Simulation summary

Rb2Ca2AsP [P4mm, No. 99] was studied in r2SCAN+rVV10, where its formation enthalpy equals -1.01 eV per atom.
Within r2SCAN+rVV10, C15H12Br2N2 [P-1] is found to have a formation enthalpy of 0.03 eV per atom.
Ca3YSb2 [Immm, No. 71] was studied in r2SCAN+rVV10, where its formation enthalpy equals -1.00 eV per atom.
Within r²SCAN, NpAl3 [Pm-3m] is found to have a formation enthalpy of -0.35 eV per atom.
Within r²SCAN, Mg3MnCo8 [R3m, No. 160] is found to have a formation enthalpy of -0.01 eV per atom.
Within r2SCAN+U, trirutile-type lithium hexafluoromolybdate(IV) is found to have a formation enthalpy of -2.98 eV per atom.
Within r2SCAN+rVV10, Y8IrS3 [P63mc, No. 186] is found to have a formation enthalpy of -1.26 eV per atom.
Ca2Pd5In [I4/mmm] was studied in r²SCAN, where its formation enthalpy equals -0.64 eV per atom.
Within r²SCAN, Mg2Ga4Al [I4/mmm, No. 139] is found to have a formation enthalpy of -0.11 eV per atom.
Within r²SCAN, Li3SbSe3 [R3c, No. 161] is found to have a formation enthalpy of -1.01 eV per atom.
Ba3Au2Al7 [R-3m, No. 166] was studied in r²SCAN, where its formation enthalpy equals -0.38 eV per atom.
Within r²SCAN, Ca8Rh2Pd [Cm, No. 8] is found to have a formation enthalpy of -0.30 eV per atom.
Y5Bi4Te [Immm, No. 71] was studied in r2SCAN+rVV10, where its formation enthalpy equals -1.25 eV per atom.
Within r2SCAN+rVV10, CuTe2 (copper ditelluride) [P-3m1, No. 164] is found to have a formation enthalpy of -0.01 eV per atom.
C5H5N2NaO4 [P-1] was studied in r2SCAN+rVV10, where its formation enthalpy equals -0.43 eV per atom.
CeNiZn [P-62m, No. 189] was studied in r²SCAN, where its formation enthalpy equals -0.37 eV per atom.
CaSn2F6 [C2/c, No. 15] was studied in r²SCAN, where its formation enthalpy equals -2.98 eV per atom.
V12CuAl3 [Pmmm, No. 47] was studied in r²SCAN, where its formation enthalpy equals -0.12 eV per atom.
Pb2MnReO6 [I4mm, No. 107] was studied in r2SCAN+U, where its formation enthalpy equals -1.70 eV per atom.
Sc4Mg3Sn [R-3m, No. 166] was studied in r²SCAN, where its formation enthalpy equals -0.24 eV per atom.
Li3Cr2TiS6 [C2/m, No. 12] was studied in r²SCAN, where its formation enthalpy equals -1.39 eV per atom.
Within r²SCAN, K8Cr4UO18(NO3)2 [P-1] is found to have a formation enthalpy of -1.97 eV per atom.
C32H28N2O6S2 [P-1, No. 2] was studied in r2SCAN+rVV10, where its formation enthalpy equals -0.17 eV per atom.
Within r²SCAN, UWB4 [Pbam, No. 55] is found to have a formation enthalpy of -0.54 eV per atom.